Calculated properties

Q: What does r2SCAN+rVV10 give for the reaction O-AlMe2* + MeNH2 → O-AlMe(NHMe)* + CH4 (co-reactant's ligand exchange; following O-H* + AlMe3 → O-AlMe2* + CH4; the grafted Al is bonded to one O and one OH of the surface) on α-cristobalite SiO2(101) with 4.9 single silanols per nm² (1.63 nm² cell)?
A: The ZPVE correction to ΔE‡ referenced to the adsorbed reactants is -0.09 eV and the change in zero-point energy from the separated reactants to the transition state is -0.05 eV.

Task: estimate the r2SCAN+rVV10 result for the etch step (*Ge)3GeI + I2(g) → (*Ge)2GeI2 + *GeI (I2 breaking the Ge-Ge back bond) on Ge(111), with one H on each top Ge atom (1.25 nm² cell) (remark: other bonds change too).
Answer: ZPE correction to Ea (from the adsorbed state) -0.01 eV and ZPVE correction to the saddle-point energy relative to isolated reactants 0.00 eV